First-principles data

Cs4MoWO4S4 (space group C2) / LDA (remark: doubtful: it relaxed to a cell whose proportions differ from the given one's by over 8%) / hole conductivity effective mass (directional harmonic mean): 1.311 m₀
KBC (space group No. 194) / r2SCAN+D3(BJ) / hole conductivity effective mass (directional harmonic mean): 0.534 m₀
MnPd2O6 (space group No. 162) / optB86b-vdW+U / hole conductivity effective mass (directional harmonic mean): 2.867 m₀ / largest local spin magnetic moment μ_spin: 3.251 Bohr magnetons
AgZn2InS4 (space group No. 121) / TM / hole conductivity effective mass (directional harmonic mean): 0.373 m₀
Y3O4Br (space group P4/mmm) / rMS-RPBEl / hole conductivity effective mass (directional harmonic mean): 1.167 m₀
YAgSSe (space group No. 4) / rMS-RPBEl / hole conductivity effective mass (directional harmonic mean): 0.553 m₀
InAsO4 (space group No. 88) / WC (remark: doubtful) / hole conductivity effective mass (directional harmonic mean): 7.725 m₀
Ag2SCl6 (space group No. 12) / r2SCAN+rVV10 / hole conductivity effective mass (directional harmonic mean): 2.176 m₀
Lu2Sc2InN5 (space group No. 160) / r2SCAN+D3(BJ) / hole conductivity effective mass (directional harmonic mean): 0.428 m₀
Cd5S2Te3 (space group No. 44) / optB88-vdW (remark: doubtful: the gap is so narrow that the bands may be inverted) / hole conductivity effective mass (directional harmonic mean): 0.420 m₀
K2PbSnAs2 (space group No. 156) / PBEsol / hole conductivity effective mass (directional harmonic mean): 0.340 m₀ / Voigt–Reuss–Hill shear modulus: 15.22 GPa / E_VRH: 38.07 GPa / C11: 52.07 GPa / C12: 17.17 GPa
K3RbPd2O4 (space group No. 8) / PBEsol (remark: doubtful) / hole conductivity effective mass (directional harmonic mean): 1.889 m₀
InAl2Te3 (space group No. 12) / HSE06+D3(BJ) / hole conductivity effective mass (directional harmonic mean): 0.398 m₀ / Voigt–Reuss–Hill shear modulus: 15.33 GPa / E_VRH: 38.80 GPa / maximum phonon frequency at Γ (simulation cell): 432.4 cm^-1 / Poisson's ratio from the Hill-averaged bulk and shear moduli: 0.265
MgCdAl4O8 (space group F-43m) / r2SCAN (remark: doubtful) / hole conductivity effective mass (directional harmonic mean): 1.125 m₀
MgZnGeSe4 (space group No. 82) / LDA (remark: doubtful) / hole conductivity effective mass (directional harmonic mean): 0.837 m₀
Rb2K2BeAs2 (space group R-3m) / r2SCAN / hole conductivity effective mass (directional harmonic mean): 1.857 m₀ / maximum phonon frequency at Γ (simulation cell): 789.9 cm^-1
KTl3F4 (space group No. 6) / AM05 (remark: doubtful) / hole conductivity effective mass (directional harmonic mean): 1.115 m₀
Zn7S2Se3Te2 (space group No. 160) / AM05 / hole conductivity effective mass (directional harmonic mean): 0.268 m₀
Ba4Zn2Sb3P (space group No. 8) / r2SCAN / hole conductivity effective mass (directional harmonic mean): 0.464 m₀
AuCrO2 (space group No. 63) / SOGGA (remark: doubtful) / hole conductivity effective mass (directional harmonic mean): 1.393 m₀
MgPb4S4Se (space group No. 12) / r2SCAN+rVV10 / hole conductivity effective mass (directional harmonic mean): 0.225 m₀
Li2GeMoN4 (space group No. 82) / r2SCAN+rVV10 (remark: doubtful) / hole conductivity effective mass (directional harmonic mean): 1.288 m₀
CsTlSe (space group No. 129) / r2SCAN (remark: doubtful) / hole conductivity effective mass (directional harmonic mean): 1.453 m₀
BaTeI (space group No. 71) / r2SCAN / hole conductivity effective mass (directional harmonic mean): 1.324 m₀
HgSnCl6 (space group No. 148) / LDA / hole conductivity effective mass (directional harmonic mean): 1.409 m₀ / Voigt–Reuss–Hill shear modulus: 12.79 GPa / E_VRH: 34.45 GPa / C11: 53.60 GPa / C12: 28.40 GPa
Ba2GaNbO6 (space group No. 225) / r2SCAN (remark: doubtful) / hole conductivity effective mass (directional harmonic mean): 1.320 m₀
Be3HgS3Se (space group No. 156) / r2SCAN / hole conductivity effective mass (directional harmonic mean): 0.673 m₀
InAl5P6 (space group R3) / v2-sregTM / hole conductivity effective mass (directional harmonic mean): 0.440 m₀
BaSeSO6 (space group R3) / r2SCAN+D3(BJ) / hole conductivity effective mass (directional harmonic mean): 2.162 m₀ / Voigt–Reuss–Hill shear modulus: 3.52 GPa / E_VRH: 9.14 GPa / C11: 24.02 GPa / C12: 16.99 GPa / C13: -2.54 GPa
KB2SbO6 (space group R-3) / TASK (remark: doubtful) / hole conductivity effective mass (directional harmonic mean): 3.289 m₀
In2Ga3N5 (space group I-4m2) / r2SCAN / hole conductivity effective mass (directional harmonic mean): 0.240 m₀
LiAgTe (space group Cmme) / r2SCAN-L / hole conductivity effective mass (directional harmonic mean): 0.579 m₀